Simulation summary

According to LAK on r2SCAN geometries, a Ga atom (bonded to 4 O; 2.76 Å from the defect) at an O vacancy holding one H (charge +1; as H on metal; the missing O was bonded to 1 Ga and 3 Zn; nearest metals Ga at 1.9 Å, Zn at 2.1 Å, Zn at 2.7 Å, Ga at 2.8 Å and Zn at 3.1 Å) in amorphous Ga-Zn oxide (Ga:Zn = 1:1) (remark: such values missed their lab check; a learned potential made the glass) has a gallium-71 quadrupolar coupling C_Q of 20.1 MHz.
According to LAK on r2SCAN geometries, a Ga atom (with a share of the trapped electrons; neighbours O at 1.87, 1.88 and 1.95 Å; nearest metal In at 2.68 Å; 1.64 Å from the defect) at an O vacancy (charge 0; the missing O was bonded to 1 In and 2 Ga; nearest metals Ga at 1.6 Å, In at 1.7 Å, Ga at 2.2 Å, Zn at 2.9 Å and In at 3.1 Å) in In-Ga-Zn oxide (amorphous, 2:3:1 metal atomic ratio) (remark: such values missed their lab check; a learned potential made the glass) has a gallium-71 quadrupolar coupling C_Q of 17.9 MHz and a quadrupolar asymmetry of 0.82.
According to HSE06 on r2SCAN geometries, a Ga atom (bonded to 6 O; to 5 O without the defect; 2.31 Å from the defect) at interstitial H (charge +1; as a hydroxyl; nearest metals Ga at 2.3 Å, Zn at 2.3 Å, Ga at 2.6 Å, Ga at 2.7 Å and Ga at 2.8 Å) in amorphous gallium zinc oxide with an atomic Ga:Zn ratio of 5:1 (remark: such values missed their lab check; a learned potential made the glass; includes a lasting rearrangement of the glass) has a gallium-71 quadrupolar coupling C_Q of 17.4 MHz.
At the HSE06 on r2SCAN geometries level, a Ga atom (bonded to 4 O; to 5 O without the defect; 2.17 Å from the defect) at an O vacancy (charge +2; the missing O was bonded to 3 Ga; nearest metals Ga at 2.2 Å, Ga at 2.2 Å, Ga at 2.8 Å, Ga at 2.9 Å and Ga at 3.5 Å) in amorphous indium gallium oxide with an atomic In:Ga ratio of 1:1 (remark: such values missed their lab check; a learned potential made the glass) shows a gallium-71 quadrupolar coupling C_Q of -11.2 MHz.
At the LAK on r2SCAN geometries level, a Ga atom (neighbours O at 1.81, 1.84 and 1.87 Å; H at 1.60 Å; nearest metal Ga at 3.04 Å; 1.6 Å from the defect) at an O vacancy holding two H (charge +2; as one H on metal and a hydroxyl; the missing O was bonded to 3 Ga; nearest metals Ga at 1.8 Å, Ga at 1.9 Å, Ga at 2.3 Å, Ga at 3.0 Å and Ga at 3.7 Å) in amorphous Ga2O3 (remark: such values missed their lab check; a learned potential made the glass) shows a gallium-71 quadrupolar coupling C_Q of -14.4 MHz and a quadrupolar asymmetry of 0.35.
At the r2SCAN level, a Ga atom (bonded to 4 O; 2.31 Å from the defect) at interstitial H (charge -1; as a hydroxyl; nearest metals Ga at 2.2 Å, Ga at 2.3 Å, In at 2.7 Å, Ga at 3.3 Å and Ga at 3.6 Å) in amorphous indium gallium oxide with an atomic In:Ga ratio of 1:5 (remark: such values missed their lab check; a learned potential made the glass; the structure isn't a minimum in HSE06; it may ionize in a larger cell; metals trap two of the electrons, and in HSE06 such forms are almost never as stable as charge +1) shows a gallium-71 quadrupolar coupling C_Q of -18.6 MHz and a quadrupolar asymmetry of 0.61.
At the LAK on r2SCAN geometries level, a Ga atom (bonded to 4 O; 3.91 Å from the defect) at interstitial H (charge -1; as H on metal; nearest metals In at 1.8 Å, In at 1.9 Å, Ga at 2.9 Å, Ga at 3.0 Å and Ga at 3.1 Å) in In-Ga-Zn oxide (amorphous, 3:2:1 metal atomic ratio) (remark: such values missed their lab check; a learned potential made the glass; usually not the lowest form at this charge; includes a lasting rearrangement of the glass) shows a gallium-71 quadrupolar coupling C_Q of 32.2 MHz.
At the HSE06 on r2SCAN geometries level, a Ga atom (neighbours O at 1.83, 1.85, 1.96 and 1.99 Å; nearest metal Zn at 2.68 Å; 2.74 Å from the defect) at an O vacancy (charge +2; the missing O was bonded to 3 Ga; nearest metals Ga at 2.7 Å, Ga at 2.7 Å, Ga at 3.3 Å, Zn at 3.3 Å and Ga at 3.3 Å) in amorphous gallium zinc oxide with an atomic Ga:Zn ratio of 2:1 (remark: such values missed their lab check; a learned potential made the glass) shows a gallium-71 quadrupolar coupling C_Q of 22.6 MHz and a quadrupolar asymmetry of 0.79.
According to r2SCAN, a Ga atom (bonded to 5 O at 1.91 to 2.00 Å) in amorphous indium gallium oxide with an atomic In:Ga ratio of 1:2 (quenched, defect-free, sample ID 6) (remark: such values missed their lab check; a learned potential made the glass) has a gallium-71 quadrupolar coupling C_Q of -16.4 MHz and a quadrupolar asymmetry of 0.47.
According to r2SCAN, a Ga atom (bonded to 5 O; 3.92 Å from the defect) at an O vacancy (charge 0; the missing O was bonded to 1 In, 2 Ga and 1 Zn; nearest metals Ga at 1.5 Å, Zn at 1.7 Å, Ga at 2.3 Å, In at 2.3 Å and Ga at 3.5 Å) in In-Ga-Zn oxide (amorphous, 1:4:1 metal atomic ratio) (remark: such values missed their lab check; a learned potential made the glass) has a gallium-71 quadrupolar coupling C_Q of 15.0 MHz and a quadrupolar asymmetry of 0.26.
According to HSE06 on r2SCAN geometries, a Ga atom (bonded to 5 O; 3.87 Å from the defect) at an O vacancy with one H 2.5 Å away (charge -1; as H on metal; the missing O was bonded to 2 In and 2 Zn; the metals nearest to the vacant site are In at 1.7 Å, Zn at 1.8 Å, In at 2.1 Å, Zn at 2.3 Å and Ga at 3.4 Å) in low-density non-crystalline InGaZnO4 (mass density 5.24 g/cm³) (remark: such values missed their lab check; a learned potential made the glass; it may ionize in a larger cell; metals trap two of the electrons, and in HSE06 such forms are almost never as stable as charge +1) has a gallium-71 quadrupolar coupling C_Q of -18.6 MHz.
According to HSE06 on r2SCAN geometries, a Ga atom (bonded to 5 O at 1.88 to 2.01 Å) in In-Ga-Zn oxide (amorphous, 1:2:1 metal atomic ratio) (quenched, defect-free, sample ID 8) (remark: such values missed their lab check; a learned potential made the glass; the sign means little, as η is near 1) has a gallium-71 quadrupolar coupling C_Q of 10.4 MHz.
At the HSE06 on r2SCAN geometries level, a Ga atom (bonded to 4 O at 1.84 to 1.92 Å) in amorphous gallium zinc oxide with an atomic Ga:Zn ratio of 1:2 (quenched, defect-free, sample ID 3) (remark: such values missed their lab check; a learned potential made the glass) shows a gallium-71 quadrupolar coupling C_Q of 13.5 MHz.
At the HSE06 on r2SCAN geometries level, a Ga atom (bonded to 4 O; 3.00 Å from the defect) at an O vacancy (charge 0; the missing O was bonded to 2 In, 1 Ga and 1 Zn; nearest metals Ga at 1.6 Å, In at 1.9 Å, Zn at 2.3 Å, In at 2.7 Å and Ga at 3.0 Å) in In-Ga-Zn oxide (amorphous, 1:1:2 metal atomic ratio) (remark: such values missed their lab check; a learned potential made the glass; includes a lasting rearrangement of the glass) shows a gallium-71 quadrupolar coupling C_Q of 10.3 MHz.
According to LAK on r2SCAN geometries, a Ga atom (bonded to 5 O; 3.17 Å from the defect) at interstitial H (charge -1; as H on metal; nearest metals In at 2.0 Å, In at 2.0 Å, Ga at 3.0 Å, Ga at 3.2 Å and In at 3.5 Å) in amorphous In-Ga oxide (In:Ga = 2:1) (remark: such values missed their lab check; a learned potential made the glass; usually not the lowest form at this charge; includes a lasting rearrangement of the glass; the sign means little, as η is near 1) has a gallium-71 quadrupolar coupling C_Q of -15.8 MHz.